DFT results

[GGA-PBEsol] SrZrPt2 (P4/mmm): lowest Γ-point phonon frequency excluding acoustic modes (imaginary reported as negative) = 73.14 cm^-1
[HSE] trigonal In2CH2 (P-3m1, No. 164): lowest Γ-point phonon frequency excluding acoustic modes (imaginary reported as negative) = 107.3 cm^-1